BaIrPtGa2 (P4/nmm); DFT-LDA; calculated bandgap: 0.0 eV
TaSn2(101) (I4/mcm), 8.6 Å thick film; HSE06 hybrid DFT; density of electronic states g(E) within roughly 0.2 eV on either side of the Fermi level: 0.354 states/eV per atom
NbWSi3C5 (P3m1), neutral carbon on the silicon site (site 2 of 3), cell size N_atoms = 40; HSE06 hybrid DFT; density of electronic states g(E) within roughly 0.4 eV on either side of the Fermi level: 0.229 states/eV per atom
Pd3In2As(100) (Cmc21), 11.6 Å thick film; DFT (PBEsol); mean nearest-neighbour distance: 2.546 Å; film thickness (nucleus to nucleus): 10.04 Å; shortest nearest-neighbor distance: 2.426 Å
Rb2AgCl7(010) (C2/m), 6.9 Å thick film; DFT (PBEsol); ionization energy: 6.9 eV
La2IrNi4Sb3 (P-4m2); r2SCAN meta-GGA; density of electronic states g(E) within roughly 0.4 eV on either side of the Fermi level: 0.871 states/eV per atom
NiCu4Al2 (Cm); DFT (PBEsol); lowest zone-centre optic mode frequency (negative when imaginary): 127.5 cm^-1
cubic ZnO2; HSE12; calculated direct band gap: 5.194 eV
HfRh6Si4 (P-6m2), iridium on the rhodium site (5-fold site), 1 out of 18; rVV10 (remark: doubtful: it includes the strain energy of another functional's geometry); energy of substitution: 0.2 eV
La3CoAl3Sn2 (P-62m), (10-10) surface, 12.8 Å film; MACE-MPA-0 (machine-learned potential); specific surface energy: 0.7 J m-2
Cs3CdBr5 (I4/mcm), aluminum on the cadmium site, 1 out of 4; MACE-MPA-0 (machine-learned potential); energy of substitution: 0.3 eV
Be6Hg2MgZn3Te12 (Cm); r2SCAN meta-GGA; average volume per atom: 27 Å^3/atom
Na2MgZrSe4 (P2/m); r2SCAN meta-GGA; cell parameter a: 6.816 Å; lattice parameter b: 3.932 Å; unit-cell edge length c: 7.219 Å
Hf2Ir(100) (I4/mmm), 4.9 Å thick film; r2SCAN meta-GGA; work function Φ: 4.1 eV
Mn6Fe3Co2Ge (Cmmm); DFT (PBEsol); mass density: 8.493 g/cm^3; mean nearest-neighbour distance: 2.417 Å; cell parameter a: 3.975 Å; lattice parameter b: 11.95 Å; unit-cell edge length c: 5.661 Å; mean interatomic distance between cobalt and its 8 nearest neighbouring atoms: 2.421 Å
ZrIrSn (P-62c), cadmium on the tin site, 1 out of 12; r2SCAN meta-GGA; density of electronic states g(E) within roughly 0.4 eV on either side of the Fermi level: 0.378 states/eV per atom